DFT results

We ran r²SCAN on Ba$_2$AgIrO$_6$ (space group Fm$\bar{3}$m) and found that its interband contribution to ε$_2$ at 0.5 eV is 14, its interband contribution to ε$_2$ at 0.75 eV is 6.9, its interband contribution to ε$_2$ at 1 eV is 3.5, its interband contribution to ε$_2$ at 1.25 eV is 2.6, its interband contribution to ε$_2$ at 1.5 eV is 1.8 and its interband contribution to ε$_2$ at 2 eV is 3.7.
When HfFe$_4$Zn (space group F$\bar{4}$3m) is calculated with r²SCAN, the volume is 13.6 Å³ per atom.
We ran r²SCAN+rVV10 shifted to the HSE06 gap on BeSO$_4$·4H$_2$O (space group I$\bar{4}$c2) and found that its RI (long-wavelength limit) is 1.47, its electronic contribution to the dielectric constant is 2.15, its index of refraction n for 589 nm light is 1.47, its birefringence in the long-wavelength limit is 0.041, its birefringence (λ = 589 nm) is 0.042 and its Abbe's number is 91. Experiment gives it a refractive index of 1.472 (tetragonal, single value listed).
When Sc$_2$CuSi (space group Amm2) is calculated with r²SCAN, the scandium 3d density of states at the Fermi energy per eV per scandium atom is 0.70, the copper 3d density of states at the Fermi energy per eV per copper atom is 0.084 and the silicon 3p density of states at the Fermi energy per eV per silicon atom is 0.10.
When triclinic Mg$_2$B$_2$O$_5$ is calculated with r²SCAN, the distance between the nearest boron and oxygen atoms is 1.34 Å and the distance between the nearest magnesium and oxygen atoms is 1.98 Å.
We ran r²SCAN+U on Sr$_4$MnTaO$_8$ (space group Cmmm) and found that its calculated density is 5.97 g/cm3.
When Ra$_2$La$_2$Mn$_4$O$_{11}$ (space group Cmmm) is calculated with HSE, the maximum absolute local magnetic moment on Mn (atomic-sphere integration) is 3.30 Bohr magnetons.
We ran r²SCAN with spin–orbit coupling on CsSbH2Cl8 (space group P-1) and found that its valence-band spin splitting Δ$_v$ is 0.00 meV, its linear-in-k valence-band spin-splitting parameter is 0.00 eV Å, its conduction-band spin splitting is 0.00 meV and its linear spin-splitting coefficient of the conduction band is 0.00 eV Å.
When CaAu2Al4Si (space group P4/nmm) is calculated with r²SCAN, the ratio of absorption cross-section to particle volume for a small sphere suspended in water at wavelengths of 400 to 700 nm is 13 μm²/μm³ and the ratio of absorption cross-section to particle volume for a small sphere suspended in water at wavelengths of 700 to 1350 nm is 8.2 μm²/μm³.
We ran r²SCAN on La$_6$Ru$_2$Pd (space group C2/m) and found that its heat of formation is -0.37 eV/atom.
When Pt$_9$AuGa$_2$ (space group P4/mmm) is calculated with r²SCAN, the distance between the nearest platinum and gallium atoms is 2.70 Å, the minimum Pt–Pt interatomic distance is 2.74 Å and the distance between the nearest platinum and gold atoms is 2.78 Å.
We ran r²SCAN on CeEuOS2 (space group P4/nmm) and found that its calculated band-gap energy is 0.00 eV.